First-principles data

TiNbAlC (P63mc) by r²SCAN, with independent particles => extinction coefficient κ of the film at a wavelength of 365 nm 2.47, index of refraction of the film at 365 nm 2.96